* a-InGaZnO4, O atom (neighbours Ga at 1.82 Å (which has 4 O), Zn at 1.91 Å (4 O), Zn at 2.01 Å (4 O); 3.04 Å from the defect) at an O vacancy holding one H (charge +1; as H on metal; the missing O was bonded to 1 Ga and 3 Zn; nearest metals Zn at 1.8 Å, Zn at 1.9 Å, Zn at 2.6 Å, Ga at 3.0 Å and In at 3.4 Å): HSE06 on r2SCAN geometries (remark: such values missed their lab check; a learned potential made the glass) ¹⁷O quadrupole coupling constant (C_Q) 4.83 MHz, EFG asymmetry parameter η 0.81
* Mo_4 on fully CH3-terminated Si(111) (one CH3 on each top Si atom), minimum-energy configuration found, non-reacted with the surface: rev-vdW-DF2 (remark: the same calculation in r2SCAN+rVV10 missed its lab check; rests on an intact structure that is metastable against reacting with the surface) formation energy per atom relative to the bulk metal 3.67 eV, binding energy per atom relative to free atoms (positive = bound) 3.08 eV, splitting energy into 2-atom + 2-atom adsorbed clusters 2.82 eV
* a-SiBCN (8 at.% H, Si28B24N54C8H10 supercell), reaction Si-N + NH3 → Si-NH2 + H-N of one molecule with one Si-N bond, one 1.71 Å Si-N bond singled out for a low TS, attacked Si center bearing 2 N and 1 C, outgoing N attached to 3 Si with its other bonds 112° and 114° from the one that breaks: rev-vdW-DF2 on r2SCAN+rVV10 geometries (remark: barely checked against measurements; the glass is a bond-switching model; this glass's gap and easiest reactions may be those of defects; probably about 0.2 eV too low, to judge by coupled cluster on molecules; the attacked bond doesn't fully break) E(TS) − E(free molecule) − E(empty glass) -0.29 eV, energy barrier relative to the most stable pre-reaction complex at the bond 1.41 eV
* 4H-SiC (space group P63mc), Co on Si's site, 4H polytype, charge -2, spin 3/2, on the hexagonal site of Si, about C3v symmetry, nucleus: Co with 4 C at 2.02 to 2.03 Å, part of the defect and with the most spin: r2SCAN on HSE06 geometries (remark: transition-metal guests' couplings missed their lab check; the orbital term is left out, and may be large; in a test radical the isotropic part was over 25% off the all-electron value) A_iso(⁵⁹Co) -60.4 MHz, ⁵⁹Co anisotropic HFCC T (A∥ = a_iso + 2T) -1.72 MHz
* S + Cl system (two neutral atoms in free space), lowest-energy electronic solution found, classical scattering integral over the repulsive part of the pair potential, energy as ECM: scalar-relativistic LDA (remark: not checked against measurements) diffusion cross-section Q⁽¹⁾ at E = 100 eV 3.21 Å², diffusion cross-section Q⁽¹⁾ at E = 300 eV 1.83 Å², diffusion cross-section Q⁽¹⁾ at E = 1000 eV 0.794 Å², diffusion cross-section Q⁽¹⁾ at E = 3000 eV 0.340 Å²
* amorphous In-Ga-Zn oxide (In:Ga:Zn = 4:1:1), O atom (bonded to 3 In and 1 Ga; 2.71 Å from the defect) at an O vacancy holding two H (charge +2; as one H on metal and a hydroxyl; the missing O was bonded to 2 In, 1 Ga and 1 Zn; nearest metals In at 1.6 Å, Ga at 2.4 Å, In at 2.5 Å, Zn at 2.8 Å and In at 3.7 Å): r2SCAN meta-GGA (remark: not checked against measurements; a learned potential made the glass; without the cell's charged background, about 0.2 eV higher per unit of positive charge; with the core hole its sign may differ) O 1s XPS binding energy shift (initial-state approximation) referenced to the mean of all O sites in the defect-free film 0.25 eV, ΔEB(O 1s, initial state) with respect to the same site in the defect-free cell 0.34 eV
* a free-standing (001) film of 4 cation layers cut from tetragonal (P42/nmc) Hf0.5Zr0.5O2, indexed on a 3.6 × 3.6 × 5.2 Å cell, Hf and Zr in alternate planes, with 2 × (O replaced by 2 F) on each face per 26 Å² cell: LDA on r2SCAN+rVV10 geometries (remark: not checked against measurements) total energy of the corresponding bulk phase relative to the bulk m-phase (P21/c) 84.5 meV per cation
* the gas-phase dissociative ionization e⁻ + IrCl(OH) → IrCl + OH⁺ + 2 e⁻: r2SCAN-D4//ωB97X-D3(BJ) (remark: not checked against measurements) thermochemical threshold Eth(0 K) 16.98 eV
* the gas-phase dissociation WOF⁻ → WF⁻ + O: ωB97M-V//ωB97X-D3(BJ) (remark: not checked against measurements; a ground state's spin is unsure) energy of dissociation at 0 K 8.20 eV
* a 3-atom Cu cluster on Si0.5Ge0.5(100)-(2×1), with one H on each dimer atom, unreacted with the surface: DFT (PBEsol) (remark: the same calculation in r2SCAN+rVV10 missed its lab check; rests on an intact structure that is metastable against reacting with the surface; the flat form isn't level) energy of the heaped or upright form less the flat-lying form 0.51 eV
* bare Ru(0001), ordered monolayer of the sulfonic acid C4H10O3S (R-SO3H → RSO3* + ½ H2, R = butyl): rev-vdW-DF2 (remark: not checked against measurements; a small difference, which magnifies errors) reaction energy ΔEr per molecule inserted into the monolayer (from 3.17 to 3.97 molecules/nm², negative if downhill) -2.0 eV, reaction energy ΔEr per molecule inserted into the monolayer (from 3.97 to 4.54 molecules/nm², negative if downhill) -2.3 eV
* gas-phase dissociative electron capture by [ZrCl4(py)] producing Cl⁻ and neutral [ZrCl3(py)], py: pyridine: PBE0-D3(BJ)//ωB97X-D3(BJ) (remark: not checked against measurements) thermochemical threshold Eth(0 K) 1.03 eV
* organosilicate glass (SiCOH) with CH3/Si = 2/3 (Si27C18O45H54 model), reaction Si-CH3 + NH3 → Si-NH2 + CH4 of one molecule with one Si-CH3 bond, at one 1.83 Å bond picked for a low product, with the attacked Si bonded to 3 O and 1 C, and the leaving C to 3 H and 1 Si at angles of 110°, 111° and 113° to the bond, with the molecule beside it, before it reacts: r2SCAN+rVV10 (remark: the glass is a bond-switching model) partial charge of the attacked silicon from Bader analysis 3.15 e, net Bader charge on the departing C -0.78 e, Bader charge on the N atom of the molecule -1.19 e, transferred-H Bader charge 0.41 e
* non-crystalline In–Ga–Zn oxide with [In]:[Ga]:[Zn] = 1:3:6, O atom (bonded to 1 In, 1 Ga and 2 Zn; 3.80 Å from the defect) at an O vacancy holding one H (charge -1; as H on metal; the missing O was bonded to 1 Ga and 2 Zn; nearest metals Ga at 1.5 Å, Zn at 1.7 Å, Zn at 1.8 Å, Zn at 2.7 Å and Ga at 3.3 Å): HSE06 on r2SCAN geometries (remark: such values missed their lab check; a learned potential made the glass; metals trap two of the electrons, and in HSE06 such forms are almost never as stable as charge +1; the sign means little, as η is near 1) ¹⁷O quadrupole coupling constant (C_Q) 2.97 MHz
* W(NH3)⁺ + CO + 2e⁻ channel in electron ionization of gas-phase W(CO)(NH3): r2SCAN-D4//ωB97X-D3(BJ) (remark: not checked against measurements) thermochemical threshold Eth(0 K) 7.57 eV
* gas-phase abstraction reaction of SiH2Cl2 with NH2 to give SiHCl2 and NH3: ωB97X-D3(BJ) ΔS‡ (298 K, 1 bar, doublet path, vs. separated reactants) -124.1 J/(mol K), ΔZPVE from the separated reactants to the doublet TS 1.6 kJ/mol
* Cl_O in amorphous Ga-Zn oxide (Ga:Zn = 1:2), site: O, original coordination: 4 Zn (1.90, 1.92, 1.95, 2.04 Å): HISS (remark: a learned potential made the glass; not checked against measurements; one site in one model; includes a lasting rearrangement of the glass) (+/−) thermodynamic transition level below the conduction band edge -0.16 eV
* gas-phase reaction Al(N(CH3)2)2(dmap) → AlH(N(CH3)2)(dmap) + CH3NCH2, dmap: 1-dimethylamino-2-propoxide: rev-vdW-DF2//PBE0-D3(BJ) (remark: not checked against measurements) ΔH_298K of reaction 148.8 kJ/mol
* gaseous GaMe2(NH3)⁻, in loosely held pieces, anion of: amminedimethylgallium: ωB97M-V//ωB97X-D3(BJ) GS spin multiplicity 1
* the aqueous conversion of [Zn(C2H3N4)(H2O)5]⁺ (octahedral, singlet, ligand bound by 1 ring N) to [Zn(C2H4N4)(OH)(H2O)3]⁺ (trigonal bipyramidal, singlet, ligand bound by 1 ring N, protonated at ring N), balanced by liquid water; ligand, in any protonation state: 3-amino-1,2,4-triazole: LC-ωPBE-D3(BJ)/SMD//B3LYP-D4 with no outer waters (remark: not checked against measurements) standard free energy change ΔG° at 25 °C -21.4 kJ/mol
* reaction dmap* + HI* → Hdmap* + I* on Ni(111), Hdmap: 1-dimethylamino-2-propanol, dmap: 1-dimethylamino-2-propoxide: harmonic transition-state theory on RPBE//rev-vdW-DF2 (remark: the path may rise further; only an estimate, as no saddle converged) 200 °C forward rate constant per site at unit coverages, log10(k/s⁻¹) 6.8, 300 °C forward rate constant per site at unit coverages, log10(k/s⁻¹) 7.9, 400 °C forward rate constant per site at unit coverages, log10(k/s⁻¹) 8.6, 300 °C reverse rate constant per site at unit coverages, log10(k/s⁻¹) -4.4
* third transition state in the aqueous cleavage of the Ta-O bond of TaO(OH)2-OTaO(OH)2 (a cluster model of Ta2O5) by H2O2 (keeping its O-O bond), 3 further explicit waters, etchant at 1 mol/L, a path on which the metal first binds the new group; at this point: Ta-O forms and H transfer: ωB97M-V/SMD//B3LYP-D4 Ta–O(leaving group) Wiberg bond index 0.96, intrinsic atomic orbital partial charge on the central tantalum atom 2.01 e, intrinsic atomic orbital (IAO) charge of the departing oxygen -0.81 e, WBI of the forming Ta–O bond 0.23
* gas-phase dissociative electron attachment e⁻ + AsH(NMe2) → AsH + NMe2⁻: r2SCAN-D4//ωB97X-D3(BJ) (remark: not checked against measurements) thermochemical threshold Eth(0 K) 1.82 eV
* Langmuir–Hinshelwood step RhCl(CO)2* + AlH2* → Rh(CO)2* + AlH2Cl* on Rh(111): harmonic transition-state theory on r2SCAN+rVV10//rev-vdW-DF2 (remark: the same calculation in rev-vdW-DF2 missed its lab check on barriers; a bond is so stretched that an adsorbate may be little more than its pieces; the barrier may be far too high, as the path may not begin at the reactant's lowest pose; only an estimate, as no saddle converged; the slab's lower magnetic state isn't used; further bonds break past the saddle) 200 °C forward rate constant per site at unit coverages, log10(k/s⁻¹) 6.2, 300 °C forward rate constant per site at unit coverages, log10(k/s⁻¹) 7.3, 400 °C forward rate constant per site at unit coverages, log10(k/s⁻¹) 8.1, 300 °C reverse rate constant per site at unit coverages, log10(k/s⁻¹) -1.0